Simulation summary

r²SCAN run on MoSi (space group P4/nmm), (110) surface, slab: large finished: DFT-r2SCAN adsorption energy of atomic carbon = 1.81 eV, DFT-r2SCAN adsorption energy of atomic oxygen = -0.89 eV, r2SCAN-calculated ΔΔE_ads(C − O) = 2.70 eV
r²SCAN run on Co8Ga7Ge5 (11-1) surface (space group P1) finished: DFT-r2SCAN adsorption energy of atomic carbon = 2.31 eV, energy of adsorption of CH3 (r²SCAN meta-GGA) = 0.29 eV, atomic carbon adsorption energy minus CH3 adsorption energy from the r²SCAN meta-GGA = 2.02 eV
r²SCAN run on Mn3N (001) surface (space group Pmma), slab: large finished: DFT-r2SCAN adsorption energy of atomic carbon = 1.34 eV, DFT-r2SCAN adsorption energy of atomic oxygen = -1.33 eV, r2SCAN-calculated ΔΔE_ads(C − O) = 2.67 eV
r²SCAN run on Mn3P (110) surface (space group I-4), slab: large finished: DFT-r2SCAN adsorption energy of atomic carbon = 2.95 eV, DFT-r2SCAN adsorption energy of atomic oxygen = -0.60 eV, r2SCAN-calculated ΔΔE_ads(C − O) = 3.56 eV
r²SCAN run on Co15Pt5Cu7Ge (0001) surface (space group P-3m1), slab: large finished: DFT-r2SCAN adsorption energy of atomic carbon = 4.47 eV, energy of adsorption of CH3 (r²SCAN meta-GGA) = 0.98 eV, atomic carbon adsorption energy minus CH3 adsorption energy from the r²SCAN meta-GGA = 3.49 eV
r²SCAN run on TiFePt2 (112) surface (space group I4/mmm), slab: large finished: DFT-r2SCAN adsorption energy of atomic carbon = 2.51 eV, DFT-r2SCAN adsorption energy of atomic oxygen = -1.21 eV, r2SCAN-calculated ΔΔE_ads(C − O) = 3.72 eV
r²SCAN run on MoGaB (010) surface (space group Cmcm), slab: large finished: DFT-r2SCAN adsorption energy of atomic carbon = 2.60 eV, DFT-r2SCAN adsorption energy of atomic oxygen = -0.11 eV, r2SCAN-calculated ΔΔE_ads(C − O) = 2.71 eV
r²SCAN run on Pt2SbTe3 (001) surface (space group C2/m), slab: large finished: DFT-r2SCAN adsorption energy of atomic carbon = 4.91 eV, energy of adsorption of CH3 (r²SCAN meta-GGA) = 0.66 eV, atomic carbon adsorption energy minus CH3 adsorption energy from the r²SCAN meta-GGA = 4.25 eV